With DFT (PBE), we obtain for Co₂SSb₂O (space group Pm) ((010) plane strained biaxially by -0.75%) an E(ε) − E(0) of 1.181 meV atom⁻¹ and an average in-plane stress (tensile positive) of -1.552 GPa.
Calculations on ordered Hf₀.₅Zr₀.₅O₂ (space group Pmmn) (+0.5% [100] uniaxial strain) with SevenNet-0 (machine-learned potential) yield an E(ε) − E(0) of 0.174 meV atom⁻¹ and a σ_uniaxial (tensile > 0) of 0.966 GPa.
Calculations on Cd₃F₂Br₂Cl₂ (space group Fmmm) (-0.5% [001] uniaxial strain) with CHGNet 0.3.0 (machine-learned potential) yield an E(ε) − E(0) of 0.107 meV atom⁻¹ and a σ_uniaxial (tensile > 0) of -0.204 GPa.
Calculations on MgFe2O4 (space group I41/amd) (-0.8% uniaxial strain along [100]) with PET-OMat-S (machine-learned potential) (remark: doubtful) yield an E(ε) − E(0) of 0.432 meV atom⁻¹ and a σ_uniaxial (tensile > 0) of -1.480 GPa.
With Stillinger-Weber (force field), we obtain for ZnS (space group P6₃mc) (shear strain of +1.12% between the [11̄00] and [0001] directions) an E(ε) − E(0) of 0.159 meV atom⁻¹ and a shear stress σ_s of 0.235 GPa.
Calculations on ordered AlP₀.₂₅As₀.₅Sb₀.₂₅ (space group Pmm2) ((001)-plane biaxial strain: +3%, cell clamped out of plane) with r2SCAN meta-GGA yield an E(ε) − E(0) of 20.68 meV atom⁻¹ and an average in-plane stress (tensile positive) of 4.399 GPa.
Calculations on ordered CsGeBr₁.₅I₁.₅ (space group Cm) ((001) plane strained biaxially by -3.6%) with DFT (PBEsol) (remark: doubtful) yield an E(ε) − E(0) of 14.37 meV atom⁻¹.
With DFT (PBE), we obtain for ordered ZnSn₀.₅Ge₀.₅O₃ (space group R3) ((101̄0) plane strained biaxially by +1.5%) an E(ε) − E(0) of 4.375 meV atom⁻¹ and an average in-plane stress (tensile positive) of 4.463 GPa.
With DFT (PBEsol), we obtain for Cs₂SnBr₃I₃ (space group Fmm2) (shear strain of +1.5% between the [001] and [010] directions) an E(ε) − E(0) of 0.189 meV atom⁻¹ and a shear stress σ_s of 0.103 GPa.
With MACE-MPA-0 (machine-learned potential), we obtain for In₂AlAsSb₂ (space group P3m1) ((0001) plane strained biaxially by +1.6%) an E(ε) − E(0) of 4.439 meV atom⁻¹ and an average in-plane stress (tensile positive) of 1.386 GPa.
Calculations on Ag₅CuSn₂ (space group Pmm2) ((010) plane strained biaxially by -2%) with DFT (PBE) (remark: doubtful) yield an E(ε) − E(0) of 5.096 meV atom⁻¹.
Calculations on Ru3Co2Al5 (space group P2/m) (+1.5% uniaxial strain along [100]) with SevenNet-0 (machine-learned potential) yield an E(ε) − E(0) of 1.408 meV atom⁻¹ and a σ_uniaxial (tensile > 0) of 2.306 GPa.
With PW91, we obtain for ordered Hg₀.₅Zn₀.₅Se₀.₅Te₀.₅ (space group R3m) (-1% [0001] uniaxial strain) an E(ε) − E(0) of 0.576 meV atom⁻¹ and a σ_uniaxial (tensile > 0) of -0.548 GPa.
With DFT (PBEsol), we obtain for BaAg₂S₂ (space group P3̄m1) ((101̄0)-plane biaxial strain: +3%, cell clamped out of plane) an E(ε) − E(0) of 17.24 meV atom⁻¹ and an average in-plane stress (tensile positive) of 3.729 GPa.
With CHGNet 0.3.0 (machine-learned potential), we obtain for beta-CsCl (+1% [111] uniaxial strain, lateral dimensions fixed) an E(ε) − E(0) of 0.230 meV atom⁻¹ and a σ_uniaxial (tensile > 0) of 0.164 GPa.
With DFT (PBEsol), we obtain for ordered Hg₀.₅Zn₀.₅Te (space group R3m) ((112̄0) plane strained biaxially by +2%) an E(ε) − E(0) of 5.901 meV atom⁻¹ and an average in-plane stress (tensile positive) of 1.547 GPa.
Calculations on Mg₂AsO₅ (space group Pnnm) (-3% [010] uniaxial strain, lateral dimensions fixed) with DFT (PBEsol) yield an E(ε) − E(0) of 4.413 meV atom⁻¹ and a σ_uniaxial (tensile > 0) of -3.170 GPa.
Calculations on Ga₅AlN₆ (space group P31m) ((0001)-plane biaxial strain: +4.5%, cell clamped out of plane) with GFN1-xTB (tight binding) yield an E(ε) − E(0) of 34.38 meV atom⁻¹ and an average in-plane stress (tensile positive) of 8.604 GPa.
With PET-MAD-S 1.6 (machine-learned potential), we obtain for epsilon-AuSn₂ ((001)-plane biaxial strain: +1.5%, cell clamped out of plane) an E(ε) − E(0) of 5.885 meV atom⁻¹ and an average in-plane stress (tensile positive) of 2.433 GPa.
Calculations on MoSTe (space group R3m) (+1% [11̄00] uniaxial strain) with r2SCAN+D3(BJ) yield an E(ε) − E(0) of 1.042 meV atom⁻¹ and a σ_uniaxial (tensile > 0) of 1.580 GPa.
With DFT (PBE), we obtain for AlBAs₂ (space group R3m) (+3.6% [11̄00] uniaxial strain, lateral dimensions fixed) an E(ε) − E(0) of 10.92 meV atom⁻¹ and a σ_uniaxial (tensile > 0) of 4.994 GPa.
With MACE-MPA-0 (machine-learned potential), we obtain for ordered Hf₀.₅Ti₀.₅O₂ (space group Pmn2₁) ((010)-plane biaxial strain: -3.6%, cell clamped out of plane) an E(ε) − E(0) of 27.45 meV atom⁻¹ and an average in-plane stress (tensile positive) of -5.003 GPa.
With DFT (PBEsol), we obtain for HgZnSe2 (space group P3m1) (+2% uniaxial strain along [0001], other dimensions held) an E(ε) − E(0) of 3.123 meV atom⁻¹ and a σ_uniaxial (tensile > 0) of 2.034 GPa.
With SevenNet-l3i5 (machine-learned potential), we obtain for ZnSiAsSb (space group R3m) ((0001) plane strained biaxially by -1%) an E(ε) − E(0) of 1.065 meV atom⁻¹ and an average in-plane stress (tensile positive) of -0.685 GPa.
With MACE-MPA-0 (machine-learned potential), we obtain for TiGaSb (space group Fdd2) (shear strain of +1.5% between the [001] and [010] directions) an E(ε) − E(0) of 0.358 meV atom⁻¹ and a shear stress σ_s of 0.424 GPa.
With WC, we obtain for Al2TaNbO8 (space group Cm) (+1.5% biaxial strain in the (001) plane, other dimensions held) an E(ε) − E(0) of 7.323 meV atom⁻¹ and an average in-plane stress (tensile positive) of 6.281 GPa.
With PET-OMat-S (machine-learned potential), we obtain for ordered Sn₀.₂₅Ge₀.₇₅Te (space group R3̄m) ((101̄0) plane strained biaxially by +2.4%) an E(ε) − E(0) of 7.513 meV atom⁻¹ and an average in-plane stress (tensile positive) of 1.708 GPa.
Calculations on β-NaHSO₄ (shear strain of +2.4% between the [100] and [010] directions) with MACE-MPA-0+D3(BJ) (machine-learned potential) yield an E(ε) − E(0) of 0.492 meV atom⁻¹ and a shear stress σ_s of 0.548 GPa.
Calculations on Bi₃SbTe₆ (space group R3m) ((0001) plane strained biaxially by -1%) with PET-MAD-S 1.6+D3(BJ) (machine-learned potential) yield an E(ε) − E(0) of 1.158 meV atom⁻¹ and an average in-plane stress (tensile positive) of -0.549 GPa.
Calculations on BaSrHf2O6 (space group P4/mmm) (+3% biaxial strain in the (001) plane) with r2SCAN meta-GGA (remark: doubtful) yield an E(ε) − E(0) of 28.59 meV atom⁻¹.
Calculations on ZnGeN₂ (space group R3m) ((0001) plane strained biaxially by -0.8%) with DFT (PBE) yield an E(ε) − E(0) of 1.606 meV atom⁻¹ and an average in-plane stress (tensile positive) of -2.688 GPa.
With SevenNet-l3i5 (machine-learned potential), we obtain for a nanosheet of CoTiO₂Br₂ (uniaxial strain ε_yy = +2%, y in-plane and ⊥ shortest lattice vector) an E(ε) − E(0) of 3.051 meV atom⁻¹ and a uniaxial stress as force per unit width (positive for tension) of 2.185 N/m.